Within r2SCAN with HSE06 band edges, zinc incorporated on the gallium sublattice in β-Ga2O3 (on the 4i site with 4 O neighbours at a mean 1.85 Å) (remark: a further charge may be stable; this method missed its lab check) is found to have a most positive stable charge of 0.00 e and a lowest stable charge state of -1 e. Within HSE06 on r2SCAN geometries, an H atom (neighbours Zn at 1.83 Å (which has 5 O), In at 2.44 Å (5 O); nearest O at 2.24 and 2.49 Å) with the most spin in its sphere at interstitial H (charge 0; as H on metal; nearest metals Zn at 1.8 Å, In at 2.4 Å, Ga at 2.7 Å, In at 3.0 Å and Ga at 3.1 Å) in amorphous In-Ga-Zn oxide (In:Ga:Zn = 10:1:1) (remark: a learned potential made the glass; this form is never the stable one in HSE06) is found to have an integrated s spin density within the atom's PAW sphere of 0.283 electrons. The reaction O-H* + MoO2Cl2 → O-MoO2Cl* + HCl (first ligand exchange) on hydroxylated m-ZrO2(001), OH_br density = 7.5 nm⁻² (br = bridging) (1.07 nm² cell) was studied in transition-state theory on RPBE//r2SCAN+rVV10 (remark: r2SCAN+rVV10 missed its lab check on barriers), where its log10 r (r in s⁻¹ per free site), from the gas phase at 1 Torr and 400 °C equals -7.1, its common logarithm of the rate constant in s⁻¹ for the adsorbed reactant to cross the barrier at 100 °C equals -2.6, its common logarithm of the rate constant in s⁻¹ for the adsorbed reactant to cross the barrier at 200 °C equals 0.9, its common logarithm of the rate constant in s⁻¹ for the adsorbed reactant to cross the barrier at 300 °C equals 3.3 and its common logarithm of the rate constant in s⁻¹ for the adsorbed reactant to cross the barrier at 400 °C equals 4.9. Within HSE06-D3(BJ)//r2SCAN+rVV10, the reaction Ga(acac)2* + F* + Sn(acac)2(g) → Ga(acac)3* + SnF(acac)(g) at a top Ga atom (originally bonded to 5 F) on GaF3 in amorphous form (1.39 nm² cell) (remark: not checked against measurements; a state may be metastable; crowded by its periodic images; one site of one small amorphous model) is found to have a ligand uptake energy (negative = exothermic) of -0.08 eV. Within harmonic transition-state theory on r2SCAN+rVV10//rev-vdW-DF2, the reaction cyclo[C(CH2CH3)CHCH(O)CHCH]* + O* → cyclo[C(CHCH3)CHCH(O)CHCH]* + OH* on Ru(10-11) (remark: the same calculation in rev-vdW-DF2 missed its lab check on barriers) is found to have a 200 °C forward rate constant per site at unit coverages, log10(k/s⁻¹) of 0.5, a 300 °C forward rate constant per site at unit coverages, log10(k/s⁻¹) of 2.6, a 400 °C forward rate constant per site at unit coverages, log10(k/s⁻¹) of 4.1 and a base-10 logarithm of the per-site reverse rate constant in s⁻¹ at 300 °C and unit coverages of 1.2. Within r²SCAN, substitutional N on the O site in amorphous Ga-Zn-O (Ga:Zn = 5:1) (at an O site originally bonded to Ga at 1.86 Å, Ga at 1.89 Å, Ga at 1.98 Å) (remark: a learned potential made the glass; not checked against measurements, and a related check on crystals missed; a single hole may be bound too weakly; one site in one model; may include the glass's own relaxation) is found to have an effective correlation energy U of 0.53 eV. W [Im-3m] (in tension along [110], other stresses relaxed) was studied in r²SCAN, where its true tensile stress at 1% strain equals 4.13 GPa, its true tensile stress at 2.5% strain equals 9.96 GPa, its true tensile stress at 5% strain equals 19.2 GPa, its true tensile stress at 7.5% strain equals 27.1 GPa, its true tensile stress at 10% strain equals 33.3 GPa and its true tensile stress at 12.5% strain equals 38.2 GPa. the gas-phase ligand exchange Sc(MeCp)3 + AlH3 → ScH(MeCp)2 + AlH2(MeCp) was studied in ωB97X-D3(BJ), where its reaction entropy ΔS_r (298 K, 1 bar) equals 61.9 J/(mol K) and its ΔZPE of reaction equals -0.4 kJ/mol. F-covered RuAl(110) at a coverage of 12.0 F atoms/nm², starting from the clean surface (1.00 nm² cell) was studied in r2SCAN+rVV10 (remark: a rebuilt layer, which a real surface needn't reach; from a provisional projection; r2SCAN+rVV10's magnetism here may be an artefact), where its average ICOHP per intact Al–Ru backbond prior to modification, for raised surface Al coordinated to 3 added F equals -2.08 eV and its mean ICOHP after surface treatment for the intact aluminum–ruthenium back bonds of a lifted surface Al attached to 3 added F equals -1.87 eV. Within PBEsol (partly with r2SCAN force constants) + T-matrix and Boltzmann transport, beryllium incorporated on the zinc sublattice in ZnInGaO4 [R3m] (ordered model, neutral, 1e20 defects/cm³, 300 K, relaxation-time approximation) (remark: the same calculation in r2SCAN missed its lab check; the real, disordered material conducts heat much less well) is found to have a phonon frequency at 50% thermal conductivity accumulation of 1.6 THz and a Λ_ph at 50% cumulative κ_ph of 220 nm. SiF2 adsorbed on Si(100)-(2×1) with one OH and one H per dimer, all OH on the same side of the row (coverage 0.85 per nm², intact) was studied in HSE06-D3//r2SCAN+rVV10 (remark: not checked against measurements; at best metastable, as a reacted form is lower in r2SCAN+rVV10), where its ΔE_ads (negative means binding) equals -1.02 eV. Within rev-vdW-DF2, the transfer of one N(CH3)2 ligand from adsorbed Al(N(CH3)2)(CH3) to the Al-terminated γ-TiAl(110) surface to leave adsorbed Al(CH3) (remark: this method puts whole depositions too far uphill) is found to have a surface reaction energy ΔE, each adsorbate in its own cell of 0.19 eV. Within CCSD(T)//PBE0-D3(BJ), the gas-phase reaction Ir(iPr-amd)(C2H4)2 + H2 → IrH(C2H4)2 + HiPr-amd (iPr-amd: N,N'-diisopropylacetamidinato) (remark: not checked against measurements) is found to have a reaction enthalpy at 298 K of 124.4 kJ/mol. an isolated pair of neutral Te and Os atoms (lowest electronic state found, relative to the separate atoms) was studied in scalar-relativistic Hartree-Fock (remark: not checked against measurements), where its interatomic potential energy U(r) at r = 0.9 Å equals 500.5 eV, its interatomic potential energy U(r) at r = 1 Å equals 320.1 eV and its interatomic potential energy U(r) at r = 1.1 Å equals 208.2 eV. Within ωB97M-V/SMD//B3LYP-D4, HF-induced Ge-Ge bond breaking in Ge(GeH3)2(OH)-GeH3 (a germanium cluster model) in water (3 further explicit waters, etchant at 1 mol/L, direct path with no adduct) (remark: this method missed its lab check; ωB97M-V's barriers for Ge and SiGe are far above those from measured etch rates) is found to have a ΔE‡_elec(gas) contribution to ΔG‡ (25 °C) of 116.6 kJ/mol, a continuum solvation correction ΔΔG_solv to the free-energy barrier at 25 °C of -36.3 kJ/mol, a ZPE correction to the activation free energy at 25 °C of 3.3 kJ/mol, a thermal contribution to the activation enthalpy (excluding zero-point energy) at 25 °C of -0.1 kJ/mol and a contribution of the entropy of activation to ΔG‡ at 25 °C (−TΔS‡) of 52.2 kJ/mol. Zinc incorporated on the hafnium sublattice in HfZrO4 [Cmmm] was studied in r²SCAN (remark: this charge state isn't settled), where its Bader charge on Zn for defect charge state q = +1 equals 1.41 e and its Bader charge on Zn for defect charge state q = -2 equals 1.41 e. Within ωB97M-V/SMD//B3LYP-D4 with 12 explicit outer waters, aqueous [MnCl2(H2O)4] (octahedral, sextet) is found to have a combined IAO charge of all outer-sphere H2O molecules of 0.15 e. Li2PtSb [F-43m] (r2SCAN structure) was studied in r2SCAN with spin–orbit coupling, where its ρλ at constant λ equals 12.3 ×10⁻¹⁶ Ω m². Within HSE06 on r2SCAN geometries, InGaZnO4 (R3m) with Sn on 25% of the In sites (3.1×10²¹ cm⁻³) (crystal with Ga and Zn in separate layers, periodic array of neutral dopants, at the undoped r2SCAN lattice, no spin-orbit coupling) (remark: not checked against measurements) is found to have a Fermi energy measured from the bottom of the conduction band in the dopant-free host with as many added electrons and a uniform neutralizing background of 2.116 eV. Within r2SCAN+rVV10, interstitial hydrogen in monoclinic As2Se3 is found to have a Bader charge on H for defect charge state q = +1 of 0.01 e and a Bader charge on H for defect charge state q = -1 of -0.24 e. Within PBE0-D3(BJ)//ωB97X-D3(BJ), the gas-phase dissociation MoCpBr → MoBr + Cp (remark: not checked against measurements) is found to have a bond dissociation energy (BDE) at 0 K of 3.68 eV. Within r2SCAN+rVV10, cubic zinc-blende AlN with 33.3% of the cations substituted by Nd (stress-free, one quasi-random Al32Nd16N48 cell) is found to have an effective number of nearest neighbors of Al of 3.9, an average first-shell bond length of Al of 1.924 Å, an effective number of nearest neighbors of Nd of 4.0, an average first-shell bond length of Nd of 2.321 Å, an effective number of nearest neighbors of N of 3.1 and an average first-shell bond length of N of 1.959 Å. Cl adatom on the Mo(110) surface with an initial C areal density of 5.3 nm⁻² (1.12 nm² cell) was studied in RPBE//rev-vdW-DF2 (remark: the same calculation in rev-vdW-DF2 missed its lab check on clean surfaces; the surface itself rearranges; the layer has a lower arrangement that the search missed), where its binding energy to the surface (negative if bound) equals -3.90 eV and its adsorption energy relative to that on the clean surface (positive = destabilized) equals -0.07 eV. Within r²SCAN, Cr diffusion along the Σ5 (310)[001] symmetric tilt grain boundary in fcc Au (remark: this method missed its lab check; may depend on the cell's width; metastable, as the host can rebuild around the defect) is found to have a chromium interstitial or interstitialcy migration barrier in the [001] direction of 0.46 eV and a chromium interstitial or interstitialcy migration barrier in the [1-30] direction of 0.53 eV.